1. MnCs2Br6, (111) surface slab, about 12 Å thick (on the ordered crystal's own axes), with K for the outermost Cs: DFT (PBEsol) average nearest-neighbor distance 2.676 Å, z_max − z_min of the atomic positions 8.895 Å, nearest-neighbor distance between a substituted site and the rest of the film 3.350 Å
2. NiTeO4 [Imma], (110) surface, 4.3 Å film: HISS (remark: not the ground state) net magnetization 0.33 Bohr magnetons per atom
3. SrPSe3 [P2_1/c], Bi_Se (site 2 of 3), 1 in 24: RS-DDH calculated ε(lowest unoccupied) − ε(highest occupied) 1.309 eV, total magnetic moment per cell 1 μB, largest on-site spin moment 0.320 μB
4. SnAl3Ga2Ba5 [P-6m2], Cd_Ga, 25% Cd: hybrid DFT (HSE06) density of states N(E) averaged over approximately EF ± 0.4 eV 0.303 states/eV per atom